Calculated properties

Within PBE barriers and bonds in kinetic Monte Carlo, Ag/Ag(100) at +2% strain, 270 K and 0.5 ML/s is found to have a log10 of the islands per cm² of 13.01 and a seed left bare at 1 ML of 6.57 %.
Within PBEsol, hexagonal sodium barium oxide Na4BaO3 [No. 187] is found to have a formation energy of -1.49 eV per atom.
The (110) surface of PbOF [P-4m2] was studied in r2SCAN (remark: perhaps lowered by a distortion), where its surface energy equals 0.20 J/m².
InP on +0.25%-strained InAs (cation first) was studied in VASP (PBE) (remark: positive if it keeps its carrier in the second material), where its valence band offset equals 0.171 eV and its conduction band offset equals 0.506 eV.
F–Si–O–Si(O)(O)–H dimers at −1% strain was studied in Quantum ESPRESSO (PBE, equivalent core), where its O 1s shift equals 0.15 eV and its Si 2p shift of the left atom equals 2.25 eV.
trigonal mercury tantalum oxide HgTa2O6 [No. 162] was studied in r2SCAN+rVV10, where its volume equals 12.9 Å³ per atom.
Ba2MgH6 [P-3m1] was studied in HSE06, where its calculated least direct gap equals 3.97 eV.
orthorhombic potassium strontium bismuth oxide KSrBi2O6 [No. 26] was studied in r2SCAN, where its density equals 7.07 g/cm³, its energy above competing phases equals -2 meV/atom, its cohesive energy equals 4.08 eV/atom and its states at Fermi level equals 0.09 per eV per atom.
The (011) surface of RhGe [Pnma] was studied in RPBE, where its adsorption energy of CH3 by RPBE equals 0.56 eV.
Ge-doped Al26Ga20B2N48 under +1% strain was studied in VASP (PBEsol, Makov-Payne), where its (+/−) depth equals -0.713 eV and its correlation energy U equals 1.52 eV.
Within r2SCAN, trigonal platinum thorium nitride PtTh2N2(01-13) surface [No. 164] is found to have a surface energy of 1.08 J/m².
Within r2SCAN, cubic intermetallic NiIn2 [No. 225] is found to have a net magnetic moment of 0.00 μB per atom.
The (100) surface of LaIr2Ge2 [P4/nmm] was studied in learned potential, on a structure that it relaxed and DFT didn't, where its adsorption energy of C by a learned potential, which relaxed the structure equals 2.37 eV, its adsorption energy of CH3 by a learned potential, which relaxed the structure equals 0.12 eV and its adsorption energy of C less that of CH3 by a learned potential, which relaxed the structure equals 2.25 eV.
Within r2SCAN+rVV10, against HSE06's band edges, interstitial H (H_i) in monoclinic AgPo2I [No. 14] is found to have a defect's donor level, below the conduction-band bottom of 0.66 eV, an interstitial hydrogen's acceptor level above the valence-band top of 0.65 eV and a defect's deepest level, from the nearer band edge of 0.65 eV.
Within PBE, orthorhombic ordered Ba0.5Ca0.5Si(001) surface [No. 59] is found to have a surface energy of 0.21 J/m².
Within r2SCAN, Si: the Si(001) surface with 1 B, 1 Cl and 2 H added, structure e7a2f8 is found to have an energy from the start of -0.37 eV.